Calculated properties

- AgLa2Si in Fm-3m: r²SCAN volume 26.7 A^3/atom
- TiZrSrBaO6 in F-43m, uniaxially strained by +3% along [001]: r²SCAN volume 13.7 A^3/atom
- AlKMg2Te4 in I-42m: GW (G0W0 from r2SCAN) calculated VBM–CBM gap 3.25 eV
- RbLiMoO4 in P31c, on the lattice of RbLiCrO4: RS-DDH calculated VBM–CBM gap 7.87 eV
- In2CN2O2 in P63/mmc: r²SCAN ΔE_f -0.87 eV atom⁻¹
- Cs2HfClBr5 in I4mm: HSE06 ΔE_f -1.95 eV atom⁻¹
- CrCoPt6 in P4mm, +1% biaxial strain in the (001) plane: r²SCAN net magnetic moment μ 0.00 μB/atom
- NiPd2IrSi4 in Pm: SevenNet-l3i5 (machine-learned potential) ΔE_f -0.56 eV atom⁻¹